CdCs₂PH (space group #11)
functional: DFT-PBEsol
energy of formation: -0.28 eV per atom

IrWNb₂O₈ (space group #44)
functional: DFT (r2SCAN)
energy of formation: -2.20 eV per atom

Au₃Mn (space group #139)
functional: MS-B86bl
remark: not the ground state; doubtful: it includes the strain energy of another functional's geometry
energy of formation: -0.22 eV per atom

NiCo₂Mo₃ (space group #187)
functional: DFT (r2SCAN)
energy of formation: 0.30 eV per atom

ZnCo₂Mn (space group #166)
functional: SOGGA11
remark: not the ground state; doubtful: it includes the strain energy of another functional's geometry
energy of formation: 0.03 eV per atom

In₃Co₃Pd₂ (space group #189)
functional: DFT (r2SCAN)
energy of formation: -0.01 eV per atom

Tl2VSCl5 (space group I4mm)
functional: hybrid DFT (HSE06)
energy of formation: -1.03 eV per atom

Nb₆TiC₂N₅ (space group #44)
functional: DFT (LDA)
remark: doubtful: it includes the strain energy of another functional's geometry
energy of formation: -1.44 eV per atom